Hf₅TiC₆ in C2/m, no. 12 / DFT (r2SCAN) / dNN(Ti–C) 2.26 angstrom / dNN(Hf–C) 2.29 angstrom
Cs2MnHfSe4 in Fddd / r²SCAN+rVV10 / dNN(Hf–Se) 2.50 angstrom / dNN(Mn–Se) 2.54 angstrom / dNN(Cs–Se) 3.78 angstrom
Ca₅(PO₄)₃ in P6₃/m, no. 176 / DFT (r2SCAN) / dNN(P–O) 1.53 angstrom / dNN(Ca–O) 2.32 angstrom
Be₂CoCl₆ in C2/c, no. 15 / r²SCAN+U / dNN(Be–Cl) 2.02 angstrom / dNN(Co–Cl) 2.28 angstrom
BaRhOF4 in Pbcm / DFT (r2SCAN) / dNN(Rh–O) 1.89 angstrom / dNN(Rh–F) 1.93 angstrom / dNN(Ba–F) 2.58 angstrom
Rb2NaPuO4 in P2/m / r²SCAN+U / dNN(Pu–O) 1.97 angstrom / dNN(Na–O) 2.42 angstrom / dNN(Rb–O) 2.77 angstrom
Ca2Ni4InSb3 in P-4m2 / DFT (r2SCAN) / dNN(Ni–Sb) 2.48 angstrom / dNN(Ni–In) 2.57 angstrom / dNN(Ca–Sb) 3.28 angstrom
CoInNbS₃ in P2₁/m, no. 11 / DFT (r2SCAN) / dNN(Co–S) 2.24 angstrom / dNN(Nb–S) 2.40 angstrom / dNN(In–S) 2.92 angstrom
C₆H₉N₃S in P1̄, no. 2 / r²SCAN+rVV10 / dNN(H–N) 1.02 angstrom / dNN(C–H) 1.08 angstrom / dNN(C–N) 1.32 angstrom / closest N–N contact distance 1.38 angstrom / dNN(C–S) 1.67 angstrom
LaCu₃Pd₄O₁₂ in Im3̄, no. 204 / r²SCAN+U / dNN(Cu–O) 1.94 angstrom / dNN(Pd–O) 2.02 angstrom / dNN(La–O) 2.64 angstrom
Ti2ZnGa in P4/mmm / DFT (r2SCAN) / closest Ga–Ga contact distance 2.78 angstrom / closest Ti–Ti contact distance 2.78 angstrom / closest Zn–Zn contact distance 2.78 angstrom
Ag4F3 in Amm2 / DFT (r2SCAN) / dNN(Ag–F) 2.32 angstrom